{"compound": "Zn5B12Sb11", "space_group": "#1", "system": "ISPIN = 1", "method": "r2SCAN+rVV10", "volume [Å³ per atom]": 18.2}
{"compound": "PrH3", "space_group": "Pmmn", "method": "r2SCAN", "formation energy [eV per atom]": -0.61}
{"compound": "Mo9Si", "space_group": "#2", "method": "r2SCAN", "density [g/cm³]": 9.66, "energy above competing phases [meV/atom]": 130, "cohesive energy [eV/atom]": 5.54, "states at Fermi level [per eV per atom]": 0.57}
{"compound": "CsFeO2", "space_group": "Pnma", "method": "r2SCAN+U", "magnetic moment [μB per atom]": 0.00}